Calculated properties

alpha-cristobalite SiO2 (101) surface carrying 4.9 × 10¹⁴ single silanols/cm², band of the Si-O stretch of O bonded to Ge and Si (mixed with the Ge-O stretch of O bonded to Ge and Si; one mode per cell) at the reacting site after the step Ge-O-H* + Hf(NMe2)4 → Ge-O-Hf(NMe2)3* + HNMe2 (earlier: GeCl4 binds at O-H and loses Cl as HCl, then H2O replaces the grafted group's Cl with OH, releasing HCl (three times)), supercell cross-section 1.6 nm² by rev-vdW-DF2 (remark: the product may have lower forms) → mean length of the stretching bonds 1.615 Å